Computed values

crystal	space group	functional	result
nickel	Fm-3m	rev-vdW-DF2	nearest-neighbour Ni-Ni distance 2.473 Å
the Σ21 (4-21)[11-2] symmetric tilt grain boundary in fluorite NiSi2	-	r2SCAN	minimum Ni–Ni separation 2.41 Å; minimum Ni-Si internuclear distance 2.21 Å; minimum Si–Si separation 2.44 Å